DFT results

[PET-OMAD-S (machine-learned potential)] post-perovskite MgGeO3, biaxially strained by +2% in the (100) plane, cell otherwise fixed: energy relative to the unstrained cell = 9.803 meV/atom, mean in-plane stress, positive in tension = 8.096 GPa
[EAM (force field)] ZrAu4 [I4/m, no. 87], +1% (001) biaxial strain: energy relative to the unstrained cell = 0.203 meV/atom, mean in-plane stress, positive in tension = 0.116 GPa